Computed values

NaIBr<sub>6</sub> (space group P-1, no. 2) was studied in DFT (r2SCAN), where its ΔH<sub>f</sub> equals -0.64 eV per atom.

CuIn3Sb2Se2 (space group P-4m2) was studied in DFT (PBEsol), where its volume equals 29.1 Å^3/atom.

Within MACE-MPA-0 (machine-learned potential), CuCd<sub>2</sub>GaS<sub>4</sub> (space group I-42m, no. 121) (uniaxial strain ε = -1% along [001]) is found to have a volume of 22.6 Å^3/atom.

V<sub>2</sub>Sn<sub>3</sub>S<sub>6</sub>Se<sub>4</sub> (space group P3m1, no. 156) was studied in rev-vdW-DF2, where its volume equals 22.1 Å^3/atom.

Within hybrid DFT (HSE06), Ti<sub>2</sub>Cu<sub>3</sub>Ni (space group Cmmm, no. 65) is found to have a ΔH<sub>f</sub> of 0.06 eV per atom.

NbWNi<sub>2</sub>Rh<sub>2</sub> (space group Imm2, no. 44) was studied in r2SCAN+rVV10, where its near-Fermi-level density of states (DOS, window half-width ≈ 0.2 eV) equals 1.147 states/eV per atom.

HfVSn<sub>2</sub>S<sub>8</sub> (space group P3m1, no. 156) ((0001) in-plane biaxial strain of +1%) was studied in rev-vdW-DF2, where its out-of-plane strain normal to (0001) equals -0.839 %.

ordered Mg<sub>0.25</sub>Hg<sub>0.5</sub>Zn<sub>0.25</sub>Te (space group Pmm2, no. 25) (uniaxial strain ε = -1% along [001]) was studied in optB88-vdW, where its calculated direct band gap equals 0.357 eV.